Simulation summary

perovskite-type SrTiO₃ in which barium replaces 2 of the strontium atoms in 8 formula units, one quasi-random cell, stress-free, space group Cm, pseudocubic axes a ≤ b ≤ c by GGA-PBEsol (remark: not checked against measurements; the cell is polar, so this may be a frozen ferroelectric's response; omits the quantum motion that keeps real SrTiO3 non-polar; includes local shifts around the defects) -> ionic polarization from formal charges 16.2 μC/cm²
TiO₂ (rutile), (100) film at +3% biaxial strain, space group Pnn2, the ideal rutile cell's axes by r2SCAN+rVV10 (remark: not checked against measurements; the cell is polar, so this may be a frozen ferroelectric's response; undoped rutile TiO2 comes out much too soft) -> ionic polarization from formal charges 25.4 μC/cm²
4-formula-unit perovskite SrTiO₃ cell containing 1 Sc in place of Ti and 1 H on interstitial sites, lowest arrangement found, stress-free, space group P1, pseudocubic axes a ≤ b ≤ c by GGA-PBEsol (remark: not checked against measurements; the cell is polar, so this may be a frozen ferroelectric's response; omits the quantum motion that keeps real SrTiO3 non-polar; includes local shifts around the defects) -> ionic polarization from formal charges 12.7 μC/cm²
Al-doped rutile TiO₂ with 1 Al replacing Ti and 1 interstitial H per 8 formula units, lowest arrangement found, (110) film clamped to the lattice of IrO2, space group P1, the ideal rutile cell's axes a ≤ b by GGA-PBEsol (remark: not checked against measurements; the cell is polar, so this may be a frozen ferroelectric's response; undoped rutile TiO2 comes out much too soft; includes local shifts around the defects) -> ionic polarization from formal charges 37.1 μC/cm²
perovskite SrTiO₃ with 1 Zn and 2 Nb both substituting for Ti per 8 formula units, lowest arrangement found, stress-free, space group P4, pseudocubic axes a ≤ b ≤ c by DFT-LDA (remark: not checked against measurements; functionals give different space groups; the cell is polar, so this may be a frozen ferroelectric's response; omits the quantum motion that keeps real SrTiO3 non-polar; includes local shifts around the defects) -> ionic polarization from formal charges 4.4 μC/cm²
oxygen-deficient Ga-doped rutile TiO₂ (2 Ti-site Ga and 1 O vacancy in 8 f.u.), lowest arrangement found, (110) film clamped to the lattice of IrO2, space group P1, the ideal rutile cell's axes a ≤ b by r2SCAN+rVV10 (remark: not checked against measurements; for one orientation of the dopants; the cell is polar, so this may be a frozen ferroelectric's response; undoped rutile TiO2 comes out much too soft; includes local shifts around the defects) -> ionic polarization from formal charges 17.7 μC/cm²
anatase TiO2 with 1 Y for Ti and 1 F for O in 16 formula units, lowest arrangement found, stress-free, space group Pm, the ideal anatase cell's axes a ≤ b by GGA-PBEsol (remark: not checked against measurements; the cell is polar, so this may be a frozen ferroelectric's response; includes local shifts around the defects) -> ionic polarization from formal charges 2.3 μC/cm²
perovskite-type SrTiO₃ in which hafnium replaces 1 of the titanium atoms in 4 formula units, (110) film at +2% biaxial strain, space group P1, pseudocubic axes a ≤ b by r2SCAN+rVV10 (remark: not checked against measurements; for one orientation of the dopants; the cell is polar, so this may be a frozen ferroelectric's response; omits the quantum motion that keeps real SrTiO3 non-polar; includes local shifts around the defects) -> ionic polarization from formal charges 15.5 μC/cm²
Ruddlesden-Popper phase Sr₄Ti₃O₁₀, (001) film at +1% biaxial strain, space group Fmm2, the ideal Ruddlesden-Popper cell's axes a ≤ b by GGA-PBEsol (remark: not checked against measurements; functionals disagree on whether it's polar; the cell is polar, so this may be a frozen ferroelectric's response; its symmetry isn't settled) -> ionic polarization from formal charges 10.0 μC/cm²
(Al, Ta) co-doped rutile TiO₂ with 1 Al and 1 Ta on Ti sites in 8 formula units, lowest arrangement found, (110) film clamped to the lattice of MoO2, space group Cm, the ideal rutile cell's axes a ≤ b by GGA-PBEsol (remark: not checked against measurements; for one orientation of the dopants; the cell is polar, so this may be a frozen ferroelectric's response; undoped rutile TiO2 comes out much too soft; includes local shifts around the defects) -> ionic polarization from formal charges 3.7 μC/cm²
perovskite-type SrTiO₃ with 1 Zn on the Ti sublattice and 1 vacancy on the O sublattice per 4 formula units, lowest arrangement found, stress-free, space group Cm, pseudocubic axes a ≤ b ≤ c by DFT-LDA (remark: not checked against measurements; the cell is polar, so this may be a frozen ferroelectric's response; omits the quantum motion that keeps real SrTiO3 non-polar; includes local shifts around the defects) -> ionic polarization from formal charges 17.7 μC/cm²
Te-doped rutile TiO₂ (1 Te replacing Ti in 8 formula units), stress-free, space group C2/m, the ideal rutile cell's axes a ≤ b by DFT-LDA (remark: not checked against measurements; functionals disagree on whether it's polar; undoped rutile TiO2 comes out much too soft; includes local shifts around the defects) -> ionic polarization from formal charges 0.0 μC/cm²
(Y, W) co-doped rutile TiO₂ with 2 Y and 1 W on Ti sites in 8 formula units, lowest arrangement found, stress-free, space group Imm2, the ideal rutile cell's axes a ≤ b by GGA-PBEsol (remark: not checked against measurements; the cell is polar, so this may be a frozen ferroelectric's response; undoped rutile TiO2 comes out much too soft; includes local shifts around the defects) -> ionic polarization from formal charges 13.3 μC/cm²
perovskite-type SrTiO₃ in which barium replaces 1 of the strontium atoms in 4 formula units, (110) film at -2% biaxial strain, space group Pmm2, pseudocubic axes a ≤ b by r2SCAN+rVV10 (remark: not checked against measurements; functionals disagree on how polar it is; for one orientation of the dopants; the cell is polar, so this may be a frozen ferroelectric's response; its symmetry isn't settled; omits the quantum motion that keeps real SrTiO3 non-polar; includes local shifts around the defects) -> ionic polarization from formal charges 14.1 μC/cm²
rutile-based superlattice of TiO₂ and ZrO₂ layered parallel to the (001) plane, 1 and 1 cation planes in turn, stress-free, space group Cmc21, the ideal rutile cell's axes a ≤ b by GGA-PBEsol (remark: not checked against measurements; the cell is polar, so this may be a frozen ferroelectric's response; undoped rutile TiO2 comes out much too soft) -> ionic polarization from formal charges 23.5 μC/cm²
TiO₂ (rutile), (101) film clamped to the lattice of SnO2, space group Pc, the ideal rutile cell's axes by r2SCAN+rVV10 (remark: not checked against measurements; the cell is polar, so this may be a frozen ferroelectric's response; undoped rutile TiO2 comes out much too soft) -> ionic polarization from formal charges 32.6 μC/cm²
perovskite-type SrTiO₃, (001) film at -1% biaxial strain, space group I4cm, pseudocubic axes a ≤ b by GGA-PBEsol (remark: not checked against measurements; functionals disagree on how polar it is; the cell is polar, so this may be a frozen ferroelectric's response; omits the quantum motion that keeps real SrTiO3 non-polar) -> ionic polarization from formal charges 11.6 μC/cm²
oxygen-deficient Al-doped rutile TiO₂ (2 Ti-site Al and 1 O vacancy in 16 f.u.), lowest arrangement found, (101) film clamped to the lattice of RuO2, space group P1, the ideal rutile cell's axes by DFT-LDA (remark: not checked against measurements; the rutile cell can't hold a distortion that may lower it; for one orientation of the dopants; the cell is polar, so this may be a frozen ferroelectric's response; undoped rutile TiO2 comes out much too soft; includes local shifts around the defects) -> ionic polarization from formal charges 7.8 μC/cm²
In-doped rutile TiO₂ with 1 In replacing Ti and 1 interstitial Li per 8 formula units, lowest arrangement found, stress-free, space group P1, the ideal rutile cell's axes a ≤ b by r2SCAN+rVV10 (remark: not checked against measurements; functionals disagree on how polar it is; the cell is polar, so this may be a frozen ferroelectric's response; undoped rutile TiO2 comes out much too soft; includes local shifts around the defects) -> ionic polarization from formal charges 7.0 μC/cm²
perovskite SrTiO3, (111) film clamped to the lattice of SrIrO3, space group Cc, pseudocubic axes a ≤ b ≤ c by r2SCAN+rVV10 (remark: not checked against measurements; functionals disagree on how polar it is; the cell is polar, so this may be a frozen ferroelectric's response; omits the quantum motion that keeps real SrTiO3 non-polar) -> ionic polarization from formal charges 14.4 μC/cm²
oxygen-deficient Al-doped rutile TiO₂ (2 Ti-site Al and 1 O vacancy in 16 f.u.), lowest arrangement found, (001) film at +2% biaxial strain, space group Cm, the ideal rutile cell's axes a ≤ b by r2SCAN+rVV10 (remark: not checked against measurements; the rutile cell can't hold a distortion that may lower it; the cell is polar, so this may be a frozen ferroelectric's response; undoped rutile TiO2 comes out much too soft; includes local shifts around the defects) -> ionic polarization from formal charges 5.5 μC/cm²
Ruddlesden-Popper phase Ca₃Ti₂O₇, (001) film at 0% biaxial strain, space group Cmc21, the ideal Ruddlesden-Popper cell's axes a ≤ b by DFT-LDA (remark: not checked against measurements; the cell is polar, so this may be a frozen ferroelectric's response) -> ionic polarization from formal charges 11.9 μC/cm²
perovskite-type KNbO₃, (001) film at 0% biaxial strain, space group R3m, pseudocubic axes a ≤ b by GGA-PBEsol (remark: not checked against measurements; the cell is polar, so this may be a frozen ferroelectric's response) -> ionic polarization from formal charges 24.9 μC/cm²
perovskite-type BaTiO₃ in which zirconium replaces 3 of the titanium atoms in 8 formula units, one quasi-random cell, stress-free, space group Cm, pseudocubic axes a ≤ b ≤ c by DFT-LDA (remark: not checked against measurements; the cell is polar, so this may be a frozen ferroelectric's response; includes local shifts around the defects) -> ionic polarization from formal charges 16.7 μC/cm²
perovskite-type SrTiO₃ in which barium replaces 3 of the strontium atoms in 4 formula units, lowest arrangement found, (111) film at 0% biaxial strain, space group Pm, pseudocubic axes a ≤ b ≤ c by r2SCAN+rVV10 (remark: not checked against measurements; for one orientation of the dopants; the cell is polar, so this may be a frozen ferroelectric's response; omits the quantum motion that keeps real SrTiO3 non-polar; includes local shifts around the defects) -> ionic polarization from formal charges 21.1 μC/cm²
perovskite-type SrZrO₃ in which calcium replaces 4 of the strontium atoms in 8 formula units, one quasi-random cell, stress-free, space group Pm, pseudocubic axes a ≤ b ≤ c by DFT-LDA (remark: not checked against measurements; the perovskite cell's tilts and polarity may come from its cation order; the cell is polar, so this may be a frozen ferroelectric's response; includes local shifts around the defects) -> ionic polarization from formal charges 1.9 μC/cm²
rutile TiO2 with 2 Zr for Ti in 8 formula units, one quasi-random cell, stress-free, space group P1, the ideal rutile cell's axes a ≤ b by DFT-LDA (remark: not checked against measurements; the cell is polar, so this may be a frozen ferroelectric's response; undoped rutile TiO2 comes out much too soft; includes local shifts around the defects) -> ionic polarization from formal charges 5.8 μC/cm²
perovskite-type PbTiO₃, stress-free, space group P4mm, pseudocubic axes a ≤ b ≤ c by r2SCAN+rVV10 (remark: not checked against measurements; functionals give different forms of the perovskite cell; the cell is polar, so this may be a frozen ferroelectric's response) -> ionic polarization from formal charges 61.8 μC/cm²
(Nd, F) co-doped rutile TiO₂ with 1 Nd replacing Ti and 1 F replacing O in 8 formula units, lowest arrangement found, stress-free, space group P1, the ideal rutile cell's axes a ≤ b by DFT-LDA (remark: not checked against measurements; the rutile cell is partly reconstructed; the cell is polar, so this may be a frozen ferroelectric's response; undoped rutile TiO2 comes out much too soft; includes local shifts around the defects) -> ionic polarization from formal charges 6.0 μC/cm²
anatase cell of 8 TiO₂ units with zinc replacing 1 of the titanium atoms and 2 H in the interstices, lowest arrangement found, stress-free, space group P1, the ideal anatase cell's axes a ≤ b by r2SCAN+rVV10 (remark: not checked against measurements; the cell is polar, so this may be a frozen ferroelectric's response; includes local shifts around the defects) -> ionic polarization from formal charges 2.6 μC/cm²
perovskite SrTiO₃ with 1 Ti replaced by Y and 1 O by F in a supercell of 8 formula units, lowest arrangement found, stress-free, space group P1, pseudocubic axes a ≤ b ≤ c by DFT-LDA (remark: not checked against measurements; the cell is polar, so this may be a frozen ferroelectric's response; omits the quantum motion that keeps real SrTiO3 non-polar; includes local shifts around the defects) -> ionic polarization from formal charges 18.3 μC/cm²
perovskite SrTiO3 with 1 Sc for Ti and 1 Ta for Ti in 4 formula units, lowest arrangement found, stress-free, space group P1, pseudocubic axes a ≤ b ≤ c by r2SCAN+rVV10 (remark: not checked against measurements; functionals disagree on how polar it is; the cell is polar, so this may be a frozen ferroelectric's response; its symmetry isn't settled; omits the quantum motion that keeps real SrTiO3 non-polar; includes local shifts around the defects) -> ionic polarization from formal charges 7.9 μC/cm²